DFT results

With DFT-HSE06, we obtain for chalcopyrite MgSiAs2 (space group I-42d) a valence band complexity factor N_v*K* from HSE06 of 0.9, a hole mass m_h along the lowest-mass direction with the HSE06 hybrid functional of 0.24 m0, a HSE06-calculated hole mass m_h along the highest-mass direction of 0.53 m0, a minimum vertical separation between the two highest valence bands near the VBM (HSE06) of 0.20 eV, an assured HSE06 complexity factor for holes of 0.9 and an assured hole DOS mass m_dh calculated with the HSE06 hybrid functional of 0.36 m0.
With DFT-HSE06, we obtain for Ca2Hg (space group Pnma) a calculated band-gap energy of 0.00 eV.
Calculations on fergusonite HoNbO4 with DFT-r2SCAN yield a density ρ of 7.35 g cm⁻³ and an energy above the lowest-energy combination of other phases of -116 meV/atom.
Calculations on Ba8Sr23NiO32 (space group Pmmm, #47) with DFT-r2SCAN yield a V/N of 18.1 Å^3/atom.
With r²SCAN+rVV10, we obtain for Cu3VTe2Se2 (space group Cmm2) a V/N of 23.1 Å^3/atom.
Calculations on a (010)-oriented Cu2MgSiSeS3 surface (space group Pmn2_1, #31) with DFT-r2SCAN yield an E_surf of 0.27 J/m².
Calculations on Ni5MnO4(BO3)2 (space group Pnma, #62) with r²SCAN+U yield a shear modulus of elasticity of 87 GPa and a Young's modulus (Y) of 226 GPa.
With DFT-r2SCAN, we obtain for a (110)-oriented Cd2Sn2Sb3As surface (space group C2, #5) (remark: on the Sb side of (110), nearest to Sb and Sn) a DFT-r2SCAN reaction barrier for H2O dissociation from the adsorbed molecular precursor of 0.97 eV, a r2SCAN H2O(g) dissociative chemisorption barrier of 0.43 eV, a dissociative chemisorption energy of H2O with fragments on neighbouring sites at the r²SCAN level of 0.12 eV and an E_TS for H2O dissociation in r2SCAN of 0.427 eV.